Crystal & Space group & System & Functional & Remark & Result \\
\hline
Mg2CdSe2Te & Cmc21 & - & DFT (r2SCAN) & - & direction-averaged hole mass mh (harmonic mean) 0.537 mₑ \\
ordered Zn0.5Cd0.5SnO3 & #155 & - & DFT (r2SCAN) & - & direction-averaged hole mass mh (harmonic mean) 1.810 mₑ; median energy of optical excitations 8.816 eV \\
MgBe3Ge4P8 & C2 & - & DFT (r2SCAN) & - & direction-averaged hole mass mh (harmonic mean) 0.313 mₑ; median energy of optical excitations 4.858 eV; formation energy referenced to the I-42d phases of MgGeP2 and BeGeP2 39.28 meV/atom \\
Na2CdGeO4 & #82 & - & DFT (LDA) & - & direction-averaged hole mass mh (harmonic mean) 2.787 mₑ \\
ordered GaTa0.75Nb0.25O4 & #5 & - & DFT (r2SCAN) & doubtful & direction-averaged hole mass mh (harmonic mean) 2.126 mₑ \\
PbSbO2I & Cmcm & - & AM05 & doubtful & direction-averaged hole mass mh (harmonic mean) 0.911 mₑ \\
Mg3Sn5O8 & #35 & ultrathin sheet, number of layers: 1 & rev-vdW-DF2 & - & direction-averaged hole mass mh (harmonic mean) 2.911 mₑ \\
ordered Rb0.5Li0.5HBrCl & #5 & - & hybrid DFT (HSE06) & - & direction-averaged hole mass mh (harmonic mean) 1.730 mₑ; formation energy referenced to the I222 phases of RbLiH2Cl4 and RbLiH2Br4 -13.48 meV/atom \\